Simulation summary

NaPdPtZn3 (C2221); r2SCAN meta-GGA; net moment: 0.00 μB per atom
Na3MnF6 (P-1); r2SCAN+U; density: 3.21 g/cm³; energy above competing phases: 0 meV/atom
Na2FePtO4(OH) (C2/m); r2SCAN+U (remark: the magnetic order is undecided); largest atomic moment: 3.99 μB; magnetisation: 0.54 T; lead of parallel spins over the best other order: 0.0 meV per magnetic atom
LaMnSi3 (I4mm), double counting: fixed, kelvin: 600; PBEsol+DMFT at 600 K with a fixed double counting, paramagnetic; paramagnet's gap by DMFT: 0.0 eV; mass enhancement by DMFT: 1.8; electronic heat capacity coefficient γ by DMFT, per formula unit: 12.9 mJ/(mol K²); lasting local moment by DMFT: 1.0 μB; instantaneous local moment by DMFT: 2.20 μB